{"formula": "gas-phase reaction SnMe3(Me-amd) → SnMe3 + Me-amd", "case": "Me-amd: N,N'-dimethylacetamidinato", "xc": "ωB97M(2)//PBE0-D3(BJ)", "remark": "not checked against measurements", "BDE at 298 K [kJ mol⁻¹]": 314.7}
{"formula": "gas-phase reaction Al(OAc)3 → Al(OAc)2 + OAc", "xc": "ωB97M-V//PBE0-D3(BJ)", "remark": "not checked against measurements", "BDE at 298 K [kJ mol⁻¹]": 603.8, "Gibbs free energy change of the reaction at 298 K and 1 bar [kJ mol⁻¹]": 543, "Gibbs free energy change of the reaction at 500 K and 1 bar [kJ mol⁻¹]": 501, "Gibbs free energy change of the reaction at 700 K and 1 bar [kJ mol⁻¹]": 460}
{"formula": "gas-phase reaction GaH2(OiPr) → GaH2 + OiPr", "xc": "PBE0-D3(BJ)", "remark": "not checked against measurements", "BDE at 298 K [kJ mol⁻¹]": 380.5, "entropy of reaction, ΔS_rxn (T = 298 K, P = 1 bar) [J/(mol K)]": 166}
{"formula": "gas-phase reaction Ge(NHMe)4 → Ge(NHMe)3 + NHMe", "xc": "r2SCAN-D4//PBE0-D3(BJ)", "remark": "not checked against measurements", "BDE at 298 K [kJ mol⁻¹]": 295.0}